According to r²SCAN+D3(BJ), FITeZr (Pm, No. 6) has a total energy with respect to the R3m configuration with 40% unlike-atom pairs of 14.45 meV atom⁻¹.

According to rVV10, the Rh-Ag-Cu-Al compound Rh3AgCu2Al2 (Pmmm, No. 47) (+1.6% uniaxial deformation along [010]) has a DOS near E_F (about ±0.2 eV) of 0.381 states/eV per atom.

According to mBEEF, VCd (P21/m) has a spin polarization around the Fermi energy of -8.42 % and a max. atomic spin moment m_s of 0.350 μ_B.

At the GGA-PBEsol level, Cu2FeGeSe4 (Pmn21, No. 31) (remark: not the ground state) shows a magnetic moment per atom of 0.47 μ_B/atom.

According to GGA-PBEsol, the Mn-Co-Sn compound MnCoSn (Cmcm, No. 63) has an average volume per atom of 14.0 Å3/atom.

According to HSE06+D3, PbZnTe2 (R3m) (+2% biaxial strain in the (0001) plane, other dimensions held) has a calculated band gap of 0.97 eV.

At the r²SCAN level, FNa2S2V (C2/m, No. 12) (external pressure of 8 GPa) shows a magnetic moment per atom of 0.00 μ_B/atom.

According to r²SCAN-L, the Hf-Al-Ga compound HfAl2Ga6 (P6/mmm, No. 191) has an E_form of 0.04 eV atom⁻¹.